When BiCoSb14Te24 in Cm, #8 is calculated with r2SCAN+rVV10, the atomic volume is 32.2 Å^3/atom.